DFT results

When an O atom (neighbours Ga at 1.86 Å (which has 4 O), Zn at 1.98 Å (4 O), In at 2.19 Å (6 O), In at 2.21 Å (5 O); 3.99 Å from the defect) at an O vacancy (charge 0; the missing O was bonded to 3 In and 1 Zn; nearest metals In at 1.7 Å, In at 1.9 Å, Zn at 2.2 Å, In at 2.7 Å and In at 3.5 Å) in amorphous oxide with a metal composition of In:Ga:Zn = 5:1:3 (1 eV broadening, energies calibrated against the measured ZnO peak) is calculated with r2SCAN with half a core hole (remark: such values missed their lab check; a learned potential made the glass), the onset of the O K-edge absorption (where the cross-section reaches 0.25 Mb) is 532.43 eV, the centroid of the O K-edge absorption (over 528 to 548 eV) is 539.08 eV, the peak energy of the O K-edge absorption (1st of 2 peaks) is 535.7 eV and the peak energy of the O K-edge absorption (2nd of 2 peaks) is 543.5 eV. We ran r2SCAN with a full core hole on a random O atom in amorphous InGaZnO4 (defect-free) (remark: such values missed their lab check; a learned potential made the glass) and found that its onset of the O K-edge absorption (where the cross-section reaches 0.25 Mb, with 1 eV broadening, calibrated to ZnO's measured peak, mean over 64 sites) is 532.16 eV, its onset of the O K-edge absorption (where the cross-section reaches 0.25 Mb, with 1 eV broadening, calibrated to ZnO's measured peak, lowest of 64 sites) is 531.16 eV, its onset of the O K-edge absorption (where the cross-section reaches 0.25 Mb, with 1 eV broadening, calibrated to ZnO's measured peak, highest of 64 sites) is 533.13 eV, its scatter (1σ) of the onset of the O K-edge absorption (over 64 sites) is 0.45 eV, its onset of the O K-edge absorption (where the cross-section reaches 0.25 Mb, with 1 eV broadening, calibrated to ZnO's measured peak, mean over the 5 sites where it's bonded to 2 Ga and 1 Zn) is 532.73 eV and its onset of the O K-edge absorption (where the cross-section reaches 0.25 Mb, with 1 eV broadening, calibrated to ZnO's measured peak, mean over the 6 sites where it's bonded to 2 In, 1 Ga and 1 Zn) is 532.05 eV. When an O atom (neighbours In at 2.11 Å (which has 6 O), In at 2.17 Å (6 O), In at 2.19 Å (5 O), Zn at 2.23 Å (5 O)) in amorphous In-Ga-Zn oxide (In:Ga:Zn = 3:1:2) (defect-free, quenched sample 3, 1 eV broadening, energy scale calibrated to ZnO's measured peak) is calculated with LAK with a full core hole on r2SCAN geometries (remark: such values missed their lab check; a learned potential made the glass), the onset of the O K-edge absorption (where the cross-section reaches 0.25 Mb) is 531.24 eV, the centroid of the O K-edge absorption (over 528 to 548 eV) is 538.23 eV, the peak energy of the O K-edge absorption (1st of 4 peaks) is 533.3 eV, the peak energy of the O K-edge absorption (2nd of 4 peaks) is 535.6 eV, the peak energy of the O K-edge absorption (3rd of 4 peaks) is 537.7 eV and the peak energy of the O K-edge absorption (4th of 4 peaks) is 540.5 eV. We ran r2SCAN with a full core hole on an O atom (of a hydroxyl; neighbours Ga at 2.03 Å (which has 5 O), Ga at 2.05 Å (5 O), Zn at 2.22 Å (5 O); H at 0.981 Å; 0.98 Å from the defect) at interstitial H (charge +1; as a hydroxyl; nearest metals Ga at 2.4 Å, Ga at 2.4 Å, Zn at 2.4 Å, Ga at 2.7 Å and Zn at 2.9 Å) in amorphous oxide with a metal composition of In:Ga:Zn = 1:2:1 (1 eV broadening, energies calibrated against the measured ZnO peak) (remark: such values missed their lab check; a learned potential made the glass) and found that its onset of the O K-edge absorption (where the cross-section reaches 0.25 Mb) is 533.67 eV, its centroid of the O K-edge absorption (over 528 to 548 eV) is 539.63 eV, its peak energy of the O K-edge absorption (1st of 3 peaks) is 536.7 eV, its peak energy of the O K-edge absorption (2nd of 3 peaks) is 539.1 eV and its peak energy of the O K-edge absorption (3rd of 3 peaks) is 541.4 eV. We ran r2SCAN with a full core hole on a random O atom in amorphous In2O3 (defect-free) (remark: such values missed their lab check; a learned potential made the glass) and found that its onset of the O K-edge absorption (where the cross-section reaches 0.25 Mb, with 1 eV broadening, calibrated to ZnO's measured peak, mean over 32 sites) is 531.51 eV, its onset of the O K-edge absorption (where the cross-section reaches 0.25 Mb, with 1 eV broadening, calibrated to ZnO's measured peak, lowest of 32 sites) is 531.03 eV, its onset of the O K-edge absorption (where the cross-section reaches 0.25 Mb, with 1 eV broadening, calibrated to ZnO's measured peak, highest of 32 sites) is 531.97 eV, its scatter (1σ) of the onset of the O K-edge absorption (over 32 sites) is 0.27 eV, its onset of the O K-edge absorption (where the cross-section reaches 0.25 Mb, with 1 eV broadening, calibrated to ZnO's measured peak, mean over the 13 sites where it's bonded to 3 In) is 531.28 eV and its onset of the O K-edge absorption (where the cross-section reaches 0.25 Mb, with 1 eV broadening, calibrated to ZnO's measured peak, mean over the 19 sites where it's bonded to 4 In) is 531.67 eV. We ran LAK with a full core hole on r2SCAN geometries on an O atom (neighbours Zn at 1.84 Å (which has 3 O), Zn at 1.95 Å (4 O), Zn at 2.16 Å (5 O), In at 2.21 Å (6 O)) in amorphous oxide with a metal composition of In:Ga:Zn = 1:1:2 (pristine, quenched model 1, 1 eV broadening, energies calibrated against the measured ZnO peak) (remark: such values missed their lab check; a learned potential made the glass) and found that its onset of the O K-edge absorption (where the cross-section reaches 0.25 Mb) is 531.63 eV, its centroid of the O K-edge absorption (over 528 to 548 eV) is 538.63 eV, its peak energy of the O K-edge absorption (1st of 3 peaks) is 534.0 eV, its peak energy of the O K-edge absorption (2nd of 3 peaks) is 538.0 eV and its peak energy of the O K-edge absorption (3rd of 3 peaks) is 544.0 eV. We ran r2SCAN with a full core hole on an O atom (neighbours Ga at 1.89 Å (which has 4 O), Zn at 1.97 Å (3 O), Zn at 2.09 Å (5 O), In at 2.16 Å (5 O); 2.58 Å from the defect) at an O vacancy (charge +2; the missing O was bonded to 2 In and 2 Zn; nearest metals In at 2.2 Å, In at 2.3 Å, Zn at 2.4 Å, Zn at 2.8 Å and Zn at 3.0 Å) in amorphous oxide with a metal composition of In:Ga:Zn = 3:1:1 (1 eV broadening, energies calibrated against the measured ZnO peak) (remark: such values missed their lab check; a learned potential made the glass) and found that its onset of the O K-edge absorption (where the cross-section reaches 0.25 Mb) is 532.55 eV, its centroid of the O K-edge absorption (over 528 to 548 eV) is 538.52 eV, its peak energy of the O K-edge absorption (1st of 2 peaks) is 535.0 eV and its peak energy of the O K-edge absorption (2nd of 2 peaks) is 538.5 eV. When an O atom (neighbours Zn at 1.94 Å (which has 5 O), In at 2.04 Å (6 O), In at 2.18 Å (4 O); 3.98 Å from the defect) at an O vacancy (charge 0; the missing O was bonded to 2 In, 1 Ga and 1 Zn; nearest metals Ga at 1.6 Å, In at 1.8 Å, Zn at 2.3 Å, In at 2.7 Å and In at 3.5 Å) in amorphous oxide with a metal composition of In:Ga:Zn = 5:1:6 (1 eV broadening, energies calibrated against the measured ZnO peak) is calculated with r2SCAN with a full core hole (remark: such values missed their lab check; a learned potential made the glass), the onset of the O K-edge absorption (where the cross-section reaches 0.25 Mb) is 531.04 eV, the centroid of the O K-edge absorption (over 528 to 548 eV) is 538.40 eV, the peak energy of the O K-edge absorption (1st of 4 peaks) is 532.7 eV, the peak energy of the O K-edge absorption (2nd of 4 peaks) is 534.2 eV, the peak energy of the O K-edge absorption (3rd of 4 peaks) is 541.0 eV and the peak energy of the O K-edge absorption (4th of 4 peaks) is 544.0 eV.